[DFT (r2SCAN)] RbBa3CrTiRu2O12 in Cmme: shear modulus = 111 GPa, Young's modulus = 274 GPa
[DFT (r2SCAN)] Al9Ga6RhSc16 in Fm-3m, no. 225: magnetic moment = 0.00 μB/atom
[r2SCAN+rVV10] FeKTe2 in I-42d, no. 122: formation energy = -0.52 eV/atom
[DFT (r2SCAN)] Fe4Li4GeAs3 in P4mm, no. 99: shear modulus = 34 GPa, Young's modulus = 84 GPa
[DFT (r2SCAN)] Y2Cu5Bi in P21/m: magnetic moment = 0.00 μB/atom
[DFT (r2SCAN)] W2RuSi3 in Pnma: formation energy = -0.21 eV/atom
[r2SCAN+rVV10] CoMgSb6 in Pmmm, no. 47: volume = 26.7 Å³/atom
[DFT (r2SCAN)] ZnCu2Ge2 in P3m1, no. 156: formation energy = -0.03 eV/atom
[DFT (r2SCAN)] Cr3Pt in Pm-3n: bulk modulus = 123 GPa
[DFT (r2SCAN)] MnMoSmGe2 in P4/nmm, no. 129 (remark: 4f levels left out): calculated band gap = 0.00 eV
[DFT (r2SCAN)] zinc-blende CoN: density = 6.30 g/cm³, cohesive energy = 4.65 eV/atom, states at Fermi level = 0.471 per eV per atom
[r2SCAN+rVV10] Ag3GaI4 in P21/m: formation energy = -0.23 eV/atom
[r2SCAN+rVV10] BiInNb3 in P4/nmm, no. 129: density = 9.42 g/cm³, cohesive energy = 5.17 eV/atom, states at Fermi level = 0.619 per eV per atom
[DFT (r2SCAN)] Sr2O4 in Cm, no. 8: magnetic moment = 0.00 μB/atom
[DFT (PBEsol)] Al7CrNb16C8 in P-6m2, no. 187: formation energy = -0.51 eV/atom
[DFT (r2SCAN)] ReMn2GeC in P4/mmm: formation energy = 0.09 eV/atom
[DFT (r2SCAN)] ScCo2Sr2N3 in Cmc21, no. 36: formation energy = -0.88 eV/atom
[DFT (r2SCAN)] SnV3(100) in Pm-3n, no. 223: work function = 4.02 eV
[r2SCAN+rVV10] AlGeBi in Cc, no. 9: volume = 28.7 Å³/atom
[r2SCAN+U] MnCoYO5 in P-1, no. 2 (remark: the magnetic order is undecided): largest atomic moment = 2.62 μB, magnetisation = 0.19 T, lead of parallel spins over the best other order = -1 meV per magnetic atom
[r2SCAN+rVV10] CaYPTe in R3m: volume = 27.1 Å³/atom
[DFT (r2SCAN)] CdBaPF in R-3m, no. 166: shear modulus = 32 GPa, Young's modulus = 80 GPa
[DFT (r2SCAN)] InScN in P-3m1, no. 164: formation energy = -1.09 eV/atom
[G₀W₀@r2SCAN (with r2SCAN's spin-orbit coupling added)] PtK2As2 in Cmcm, no. 63: calculated least direct gap by G0W0 with spin-orbit coupling = 0.95 eV, calculated excess of the least direct gap over the band gap by G0W0 with spin-orbit coupling = 0.01 eV